Computed values

- CaPdSn6 [P4/mmm]: r²SCAN N(E) within ~0.2 eV of E_F 0.506 states/eV per atom
- Zr2Rh4NiPd [Cmmm]: PBEsol N(E) within ~0.2 eV of E_F 1.006 states/eV per atom
- MoReS4 [P-6m2], under 0.5 GPa: HLE17 N(E) within ~0.2 eV of E_F 0.424 states/eV per atom, DOS spin polarization near E_F 70.55 %, largest local spin magnetic moment μ_spin 0.811 μB
- copper thiochromite [P2/m]: SCAN N(E) within ~0.2 eV of E_F 0.437 states/eV per atom, largest local spin magnetic moment μ_spin 2.849 μB
- ZrCu6Al [P4/mmm], lattice fixed to that of ZrPt6Al: r²SCAN N(E) within ~0.2 eV of E_F 0.540 states/eV per atom
- ZrTaSe2Te2 [P-3m1], under 1.5 GPa: OFR2 N(E) within ~0.2 eV of E_F 0.477 states/eV per atom
- TiTa2NiSi4 [Pmm2], at 6 GPa: PBEsol N(E) within ~0.2 eV of E_F 0.674 states/eV per atom
- MgLuNi2P2 [P-3m1]: HSE12s N(E) within ~0.2 eV of E_F 0.209 states/eV per atom